Relaxed structures from a DFT study of one impact of a neutral 50 eV Ar atom on a monolayer of WSe2; incident along the normal, on a line that passes 1.12 Å from Se at the top and 1.16 Å from W 1.7 Å below the top

They can include metastable forms, forms that only their symmetry keeps from distorting, and reference structures, such as a clean host or a free molecule. Many lattices were held, and may come from another functional. Learned potentials proposed many of the starting structures, and made any amorphous part.

A slab after an impact (60 Se and 31 W atoms), relaxed in r2SCAN:
91
Lattice="11.5499 -14.2893 0 6.5999 17.1471 0 0 0 17.3" pbc="T T F"
Se 3.093 -2.17 1.189
Se 4.882 12.368 1.631
Se 9.878 -7.545 1.769
Se 13.137 -1.931 1.832
Se 14.765 0.939 1.765
Se 14.817 6.564 1.835
Se 8.135 12.409 1.779
Se 6.571 -7.66 1.898
Se 4.941 -4.764 1.899
Se 11.51 -4.787 1.894
Se 14.838 -4.805 1.862
Se 8.192 -4.732 1.926
Se 9.835 -1.913 1.943
Se 4.76 0.79 1.946
Se 11.477 0.921 1.923
Se 13.132 3.734 1.88
Se 9.858 3.793 1.942
Se 4.936 6.648 1.949
Se 8.223 6.665 1.934
Se 11.54 6.654 1.93
Se 6.548 9.515 1.863
Se 9.869 9.527 1.896
Se 11.606 -10.592 2.016
Se 13.197 -7.714 1.999
Se 8.188 0.925 2.01
Se 3.272 3.798 2.018
Se 6.564 3.754 2.011
Se 6.542 -1.853 2.055
Se 16.646 3.751 2.171
W 2.716 -0.581 2.967
Se 6.996 15.455 3.017
W 9.858 -9.441 3.406
W 3.2 -3.783 3.418
W 14.888 -0.975 3.39
W 4.92 10.603 3.447
W 6.416 13.141 3.424
W 8.227 -6.687 3.533
W 13.196 -3.835 3.511
W 13.249 7.565 3.549
W 8.175 10.534 3.509
W 11.503 -6.698 3.556
W 6.546 -3.795 3.62
W 9.876 -3.826 3.584
W 11.529 -0.992 3.564
W 16.301 1.601 3.554
W 13.164 1.827 3.569
W 9.874 1.893 3.622
W 14.755 4.605 3.561
W 11.536 4.73 3.583
W 8.242 4.774 3.618
W 3.3 7.634 3.598
W 9.881 7.631 3.582
W 6.573 7.651 3.587
W 11.521 10.475 3.561
W 13.185 -9.602 3.73
W 8.254 -0.973 3.69
W 6.552 1.851 3.706
W 3.506 2.042 3.736
W 4.951 4.789 3.666
W 5.123 -0.842 3.87
W 10.867 -11.702 4.105
Se 1.431 1.06 4.391
Se 13.299 -1.936 5.13
Se 3.142 -1.825 5.054
Se 6.593 -7.656 5.205
Se 9.868 -7.678 5.194
Se 8.222 -4.814 5.233
Se 11.558 -4.782 5.209
Se 4.799 -4.729 5.18
Se 14.886 -4.657 5.182
Se 15.057 6.516 5.201
Se 11.58 6.665 5.227
Se 9.83 9.575 5.206
Se 6.512 9.667 5.175
Se 8.031 12.49 5.157
Se 13.162 -7.595 5.256
Se 9.953 -1.955 5.287
Se 14.817 0.712 5.283
Se 11.537 0.895 5.251
Se 8.269 0.957 5.334
Se 16.373 3.472 5.335
Se 13.148 3.725 5.255
Se 6.63 3.826 5.308
Se 9.898 3.818 5.274
Se 4.949 6.737 5.293
Se 8.235 6.714 5.258
Se 6.69 -1.995 5.449
Se 3.361 3.887 5.407
Se 4.989 1.025 5.541
Se 11.841 -10.729 6.165
Se 1.336 1.797 7.245

A free molecule (2 Se atoms, net moment 2 μB), relaxed in r2SCAN:
2
pbc="F F F"
Se -0.708 -0.65 0.499
Se 0.708 0.65 -0.499
